r²SCAN+rVV10 run on amorphous Si3N4 with 4.3 NH2 and 4.3 NH per nm², etch step (*N)2SiF2 + HF(g) → (*N)SiF3 + *NH (HF breaking the Si-N back bond, with a neighbouring group of the surface as the proton's relay; once the site has reacted with 1 HF; the site also has a dative bond to *NH), at the Si that starts bonded to F at 1.64, F at 1.68, N at 1.86, N at 1.96 and N at 1.97 Å, whose 1.86 Å bond breaks, 1.16 nm² cell (remark: this method missed its lab check on barriers; its edge-sharing tetrahedra may be unusually reactive; one patch of a glass that a learned potential made; one site of one small amorphous model; the surface is metastable, as it has a lower form) finished: activation barrier (from the adsorbed state) = 1.29 eV, transition-state energy (relative to the separated reactants) = 0.34 eV
r²SCAN on r²SCAN+rVV10 geometries run on α-cristobalite SiO2(101) surface with 2.4 OSi(CH3)3 and 2.4 OH groups per nm², surface O atom (bonded to Si, and to O of the adsorbate; 5.5 Å below the adsorbate-free surface's top heavy atom) beside adsorbed atomic O, adsorption density 0.61 nm⁻² (remark: one of several forms of this termination; at best metastable, as a reacted form is lower; a bond of the surface opens; less sure, as electrons probably drifted into a level that the hole pulls down) finished: Bader charge of O (with the core hole, counting its charge) = -0.49 e
HSE06 on r²SCAN geometries run on amorphous InGaZnO4, H atom (of a hydroxyl; nearest O at 0.992 and 1.58 Å; its O has Zn at 1.93 Å (which has 4 O), Ga at 1.96 Å (6 O)) at interstitial H (charge -1; as a hydroxyl; nearest metals Zn at 2.2 Å, Ga at 2.2 Å, Ga at 2.6 Å, Zn at 2.8 Å and In at 3.1 Å) (remark: such values missed their lab check, which had only other elements; a learned potential made the glass; metals trap two of the electrons, and in HSE06 such forms are almost never as stable as charge +1; includes a lasting rearrangement of the glass) finished: quadrupole coupling C_Q of ²H = 0.203 MHz, field-gradient asymmetry η = 0.13
r²SCAN-D4/SMD//B3LYP-D4 run on aqueous-phase oxidation of Ge(OH)3-SnH3 (a cluster representing GeSn) at the Ge-Sn bond by the HO2⁻ ion, with 3 extra water molecules treated explicitly, 1 mol L⁻¹ etchant, oxidation via a multistep mechanism (remark: this method missed its lab check; the change with temperature is unreliable) finished: log10 of the Eyring rate per bond in s⁻¹ (80 °C, 1 mol/L of etchant) = 9.4
optB88-vdW//rev-vdW-DF2 run on the reaction Al(CH3)3Br* + TiBr3* → Al(CH3)2Br* + Ti(CH3)Br3* on Al-terminated γ-TiAl(110) (remark: the same calculation in rev-vdW-DF2 missed its lab check; the barrier may be too low, as DFT didn't follow the whole path; only an estimate, as no saddle converged) finished: activation barrier from the separately adsorbed reactants = 0.04 eV
PBE0-D3(BJ) run on gaseous CrBr2 finished: dipole moment = 2.10 D, HOMO energy = -7.50 eV, calculated HOMO-LUMO gap = 3.28 eV, zero-point energy = 4.0 kJ/mol, standard entropy at 298 K = 327 J/(mol K), harmonic wavenumber of the strongest infrared band = 390 cm-1
r²SCAN run on F on O's site in amorphous In-Ga oxide (In:Ga = 1:5), charge -1, as a fluoride ion, with two electrons trapped near it, with F bonded to Ga at 1.89 Å, Ga at 2.05 Å (remark: a learned potential made the glass; in a larger cell the conduction band may take its electrons) finished: highest harmonic wavenumber of the defect's atoms, with the host held = 410 cm-1, Bader charge of that F = -0.78 e
r²SCAN run on Ca,Mo co-doped antipolar orthorhombic Pbca HfO2 with 6.25% Ca and 6.25% Mo on the cation sites, zero pressure, one Hf28Ca2Mo2O64 SQS (remark: not checked against measurements) finished: energy relative to the polar Pca21 phase = -10.7 meV per formula unit
GGA-PBEsol run on single-layer In2Se3 (α-In2Se3 prototype), at -2% biaxial strain, in a form that is polar, but stacked as AbBaC, on the polar form's lattice (remark: not checked against measurements) finished: energy relative to the polar form = 12.90 meV per 5-atom cell
r²SCAN with semicore states run on non-crystalline In–Ga–Zn oxide with [In]:[Ga]:[Zn] = 10:1:1, O atom (bonded to 3 In and 1 Zn at 1.96 to 2.18 Å), quenched, defect-free, sample ID 1 (remark: such values missed their lab check; a learned potential made the glass) finished: quadrupole coupling C_Q of ¹⁷O = 1.27 MHz
r²SCAN+rVV10 run on La- and Ta-codoped o-HfO2 (Pca2₁), La at 12.5% and Ta at 12.5% of the cation sublattice, unstressed, one Hf24La4Ta4O64 SQS, uniform polarization inversion, polar → tetragonal → reversed polar (remark: the polar phase is strongly distorted; the tetragonal structure is no minimum here, so the path may pass by others) finished: mean travel of the anions relative to the cations = 0.457 Å, effective charge of an anion over its travel = -1.96 e
r²SCAN+rVV10 run on W(110) with 3.5 Cl per nm² on its terrace, etch step *WOCl2 + *Cl → WOCl3(g) (the W is an adatom, and takes Cl from the terrace), 1.13 nm² cell finished: Bader charge of the reacting Cl atom at the transition state = -0.63 e
B2GP-PLYP-D3(BJ)//ωB97X-D3(BJ) run on dissociative electron ionisation of an isolated Mg(O2CH)2 molecule into Mg(O2CH)⁺, neutral O2CH and 2 outgoing electrons (remark: not checked against measurements) finished: thermochemical threshold energy at 0 K = 12.76 eV
ωB97M-V//ωB97X-D3(BJ) run on gaseous Ni(acac)⁻, triplet, anion of: (acetylacetonato)nickel (remark: the singlet is spin-contaminated, so the true gap is probably about twice this) finished: electronic energy of the singlet relative to the triplet = 0.12 eV
harmonic transition-state theory on RPBE//rev-vdW-DF2 run on ring-opening reaction of cyclo[C(C)CHCHCHCHCH]* to adsorbed CHCHCHCHCHCC over Mo(110) finished: log10 of the forward rate constant in s⁻¹ (200 °C) = 5.2, log10 of the forward rate constant in s⁻¹ (300 °C) = 6.6, log10 of the forward rate constant in s⁻¹ (400 °C) = 7.6, log10 of the backward rate constant in s⁻¹ (300 °C) = 2.4
PBEsol ΔSCF on HSE06 geometries run on non-crystalline SiO2 layer over a non-crystalline InGaZnO4 underlayer, Zn atom (bonded to 4 O at 1.93 to 2.06 Å; 5.5 Å into the amorphous InGaZnO4 from the interface) in a stack (remark: atoms' shifts narrowly missed their lab check; one small model of the interface) finished: core-level Zn 2p binding-energy shift (relative to the mean line inside the amorphous InGaZnO4) = -0.11 eV, initial-state part of the Zn 2p shift (relative to the mean line inside the amorphous InGaZnO4) = -0.06 eV, final-state (screening) part of the Zn 2p shift (relative to the mean line inside the amorphous InGaZnO4) = -0.05 eV
HSE run on paratellurite (tellurium(IV) oxide), Cr substituting for Te finished: distance from the Cr atom to its nearest neighbour, O (charge -1) = 1.82 Å, displacement of the Cr atom from the lattice site (charge -1) = 0.25 Å, distance from the Cr atom to its nearest neighbour, O (charge -2) = 2.00 Å, displacement of the Cr atom from the lattice site (charge -2) = 0.36 Å
GGA-PBEsol run on B20 CoSi(001)/O/B20 CoSi(001) junction with 15.6 O atoms/nm², layers listed bottom to top, close-packed directions aligned (remark: the same calculation in r2SCAN missed its lab check; an idealized interface; the parted faces rebuild; a lower structure may exist) finished: work of separation (at the weakest cut) = 1.09 J/m²
ωB97M-V/SMD//B3LYP-D4 run on first transition state in the aqueous cleavage of the Si-C bond of Si(CH3)3-CH3 (a cluster model of a low-k organosilicate) by acid hydrolysis with H3O⁺, 3 further explicit waters, etchant at 1 mol/L, dissociative path; at this point: Si-C breaks and H transfer finished: Si-C Wiberg bond order (bond to the leaving group) = 0.50, intrinsic atomic orbital charge on the central Si = 1.48 e, intrinsic atomic orbital charge on the leaving C = -0.87 e
B2GP-PLYP-D3(BJ)//ωB97X-D3(BJ) run on the gas-phase dissociative electron attachment e⁻ + ZrF4(NH3) → ZrF4⁻ + NH3 (remark: not checked against measurements) finished: thermochemical threshold energy at 0 K = 0.44 eV
r²SCAN on HSE06 geometries run on elemental silicon-I, substitutional Co impurity, charge -1, spin 1, about Cs symmetry, nucleus: Si with 4 Si at 2.34 to 2.36 Å, 3.9 Å from the atom with the most spin (remark: the isotropic part lacks core polarization) finished: isotropic ²⁹Si hyperfine coupling a = -10.8 MHz, axial ²⁹Si hyperfine coupling b (A∥ = a + 2b) = -1.59 MHz
r²SCAN+rVV10 run on otherwise H-covered 4H-SiC(000-1), reaction SiH3* + H* → SiH2* + H2(g) (elimination from an adsorbed fragment; the group's H leaves with the other site's H) at two neighbouring top atoms (C-SiH3 and C-H), 0.98 nm² cell (remark: charges from the smooth valence density) finished: Bader charge of the reacting C atom at the transition state = -2.51 e, Bader charge of the reacting Si atom at the transition state = 2.63 e
LAK on r²SCAN geometries run on amorphous Ga2O3, Ga atom (bonded to 5 O at 1.84 to 2.24 Å), quenched, defect-free, sample ID 2 (remark: such values missed their lab check; a learned potential made the glass) finished: quadrupole coupling C_Q of ⁷¹Ga = 24.9 MHz
r²SCAN+rVV10 run on wz-BeO with a cation-site Zn concentration of 4.17%, zero pressure, one Be46Zn2O48 SQS (remark: not checked against measurements) finished: lattice constant a = 2.710 Å, lattice constant c = 4.403 Å
ωB97M-V//PBE0-D3(BJ) run on gas-phase reaction SeH(SiH3) → Se + SiH4 (remark: not checked against measurements) finished: reaction enthalpy at 298 K = 241.7 kJ/mol, Gibbs energy of reaction at 298 K and 1 bar = 213 kJ/mol, Gibbs energy of reaction at 500 K and 1 bar = 194 kJ/mol, Gibbs energy of reaction at 700 K and 1 bar = 176 kJ/mol
HISS run on nitrogen incorporated in place of oxygen in an amorphous oxide of In, Ga and Zn in the atomic ratio 3:1:2, site-averaged (remark: a learned potential made the glass; not checked against measurements, and a related check on crystals missed) finished: transition level below conduction band (+1/-1) = 0.95 eV, transition level above valence band (+1/-1) = 2.13 eV
LAK on r²SCAN geometries run on bulk Ge (Fd-3m) containing P_Ge defects at a site fraction of 1.85% (8.1×10²⁰ cm⁻³), non-SOC calculation, ordered array of neutral impurities, host at its undoped r2SCAN lattice constants, conduction band edge defined at L (remark: the same calculation in HSE06 missed its lab check) finished: rise of the absorption edge (undoped host with as many electrons in rigid bands) = 0.397 eV, optical effective mass (undoped host with as many electrons in rigid bands) = 0.188 m_e, unscreened plasma energy (undoped host with as many electrons in rigid bands) = 2.44 eV
a collision-limit estimate on r²SCAN-D4//PBE0-D3(BJ) run on gas-phase reaction Zr(NMe2)3(NSi2H6) → Zr(NMe2)3 + NSi2H6, NSi2H6: disilylamido (remark: not checked against measurements) finished: log10 of an upper bound on the high-pressure rate constant in s⁻¹ (200 °C) = -28.7, log10 of an upper bound on the high-pressure rate constant in s⁻¹ (300 °C) = -20.3, log10 of an upper bound on the high-pressure rate constant in s⁻¹ (400 °C) = -14.4
ωB97X-D3(BJ) run on gaseous SiH2(tBu)⁺, singlet, cation of: (tert-butyl)dihydridosilicon finished: Hirshfeld charge on the Si atom = 0.59 e, Hirshfeld charge on each lone H on the central Si = 0.00 e, Hirshfeld charge on the tert-butyl ligand = 0.42 e
ωB97M-V//r²SCAN+rVV10 run on hydroxylated bixbyite In2O3(111) surface with a bridging OH density of 3.4 nm⁻², reaction O-GaMe2* + H2O → O-GaMe(OH)* + CH4 (co-reactant's ligand exchange; following O-H* + GaMe3 → O-GaMe2* + CH4; the grafted Ga is bonded to one O and one OH of the surface), in-plane supercell area 1.78 nm² (remark: r2SCAN+rVV10 missed its lab check on barriers; the barrier may be largely the molecule's release from another site) finished: activation barrier (from the adsorbed state) = 1.40 eV, transition-state energy (relative to the separated reactants) = 0.32 eV, reverse barrier (from an intermediate) = 1.07 eV, overall barrier (largest rise from any state to a later one, desorption included) = 1.51 eV
scalar-relativistic PBE0 run on scandium–bismuth neutral-atom pair in isolation, most stable electronic state found, E = 0 for the dissociated atoms (remark: not checked against measurements; lacks spin-orbit coupling, which matters here) finished: interaction energy (1.1 Å apart) = 135.8 eV, interaction energy (1.2 Å apart) = 92.76 eV, interaction energy (1.3 Å apart) = 63.69 eV, interaction energy (1.4 Å apart) = 43.21 eV, interaction energy (1.5 Å apart) = 29.34 eV, interaction energy (1.6 Å apart) = 19.87 eV
r²SCAN-D4//ωB97X-D3(BJ) run on gas-phase dissociation Sc(vinyl)Cl2 → ScCl2 + C2H3 (remark: not checked against measurements) finished: bond dissociation energy at 0 K = 3.46 eV